{"compound": "C7H4BrNS", "space_group": "P21", "method": "r²SCAN+D3(BJ)", "remark": "doubtful", "hole mass (harmonic mean over directions) [m_e]": 3.999}
{"compound": "Ag2Al3Cu", "space_group": "#156", "method": "vdW-DF", "density of states within about 0.2 eV of the Fermi level [states/eV per atom]": 0.299}
{"compound": "As2PtRb4", "space_group": "#166", "method": "vdW-DF3-opt2", "formation energy [eV per atom]": -0.39}
{"compound": "NaSr2Ca2B3N6", "space_group": "Fmmm", "method": "rev-vdW-DF2", "volume [Å³ per atom]": 14.4}
{"compound": "InCoI3", "space_group": "C2/m", "system": "on the lattice of InMnI3", "method": "r²SCAN+rVV10", "mean distance to the nearest neighbour [Å]": 2.731, "mean distance from the Co site to its 4 nearest neighbours [Å]": 2.601}
{"compound": "Cr2AuSe4", "space_group": "Fd-3m", "system": "spins up-up-down-down", "method": "LDA", "magnetic moment [μB per atom]": 0.00}
{"compound": "LaNaO6Zr2", "space_group": "#146", "system": "-2.25% strain applied along the [1-100] axis", "method": "r²SCAN", "calculated band gap [eV]": 4.43}
{"compound": "NNbO2Sr", "space_group": "#123", "method": "MS2", "energy relative to the Ima2 structure [meV/atom]": 80.79}
{"compound": "NbS5Te3W3", "space_group": "#156", "system": "biaxial ε∥ = -1.5%, (0001) plane", "method": "TM", "calculated band gap [eV]": 0.00}
{"compound": "Cu3Ni3Sn2", "space_group": "#6", "system": "biaxial ε∥ = +2.4%, (010) plane", "method": "PBEsol+DMFT", "largest lasting moment of a d shell in the paramagnet [μB]": 0.087, "largest instantaneous moment of a d shell [μB]": 0.970, "mass enhancement of the quasiparticles": 1.313}
{"compound": "ordered Ca2Sn0.5Ge0.5Se3", "space_group": "#12", "method": "GGA-PBEsol", "remark": "doubtful", "hole mass (harmonic mean over directions) [m_e]": 0.345}
{"compound": "S4Se2Sn2Zr", "space_group": "#12", "system": "biaxial ε∥ = -1.5%, (001) plane", "method": "r²SCAN+D3(BJ)", "volume [Å³ per atom]": 23.6}